{"compound": "Pd2AuZn", "space_group": "Fm-3m", "system": "(110) surface, 11.0 Å film", "method": "HSE", "density of electronic states g(E) within roughly 0.2 eV on either side of the Fermi level [states/eV per atom]": 0.177}